Calculated properties

Within DFT (r2SCAN), Sr2CaGa2 (R-3m) is found to have an interband contribution to ε2 at 3 eV of 11 and an interband contribution to ε2 at 5 eV of 4.3.